According to r²SCAN+rVV10, Ru on Mg's site in Mg3CdTe4 (P-43m) (an ordered alloy) (remark: this charge state isn't settled) has a Ru–Te nearest-neighbour bond length for charge 0 of 2.72 angstrom and an off-centre displacement of the Ru atom at charge 0 of 0.00 angstrom.